DFT results

1. bare α-quartz SiO2(0001), closed by siloxane bridges, band of the antisymmetric Hf-N stretch of N bonded to two C and Hf (mixed with the rock of CH3 bonded to C; skeletal bend at N bonded to two C and Hf; 2 modes per cell) at the reacting site after the step Hf(NEtMe)4 → Hf(NEtMe)3* + NEtMe*, 1.4 nm² cell: r2SCAN+rVV10 (remark: such values missed their lab check in r2SCAN+rVV10; the product may have lower forms) harmonic wavenumber of the band's lowest mode 564 cm-1, harmonic wavenumber of the band's highest mode 575 cm-1
2. clean Si(001)-(2×1) surface, band of the antisymmetric deformation of CH3 bonded to Si (2 modes per cell) at the reacting site after the step SiH3CH3(g) → SiH2CH3* + H* (at the two atoms of one dimer (bare Si and bare Si)), 2.4 nm² cell: r2SCAN+rVV10 (remark: the product may have lower forms) harmonic wavenumber of the band's lowest mode 1436 cm-1, harmonic wavenumber of the band's highest mode 1440 cm-1
3. β-Si3N4(0001) with NH2 and NH coverages of 6.0 and 6.0 nm⁻², band of the scissor of NH2 bonded to Hf and Si (mixed with the scissor of NH2 bonded to Hf; 4 modes per cell) at the reacting site after the step N-HfCl3* + NH3 → N-HfCl2(NH2)* + HCl (earlier: HfCl4 binds at N-H and loses Cl as HCl), 1.5 nm² cell: r2SCAN+rVV10 (remark: such values missed their lab check in r2SCAN+rVV10; the product may have lower forms) harmonic wavenumber of the band's lowest mode 1528 cm-1, harmonic wavenumber of the band's highest mode 1574 cm-1, harmonic wavenumber (as seen by a field normal to the surface) 1548 cm-1, harmonic wavenumber (as seen by a field parallel to the surface) 1561 cm-1
4. hydroxylated α-Al2O3(0001) with a bridging OH density of 15.3 nm⁻², band of the O-C stretch of CH3 bonded to O (the lower in wavenumber of 2 such; 2 modes per cell) at the reacting site after the step O-H* + Hf(OMe)4 → O-Hf(OMe)3* + MeOH, 1.4 nm² cell: r2SCAN+rVV10 (remark: such values missed their lab check in r2SCAN+rVV10; the product may have lower forms) harmonic wavenumber of the band's lowest mode 1103 cm-1, harmonic wavenumber of the band's highest mode 1122 cm-1, harmonic wavenumber (as seen by a field normal to the surface) 1122 cm-1, harmonic wavenumber (as seen by a field parallel to the surface) 1107 cm-1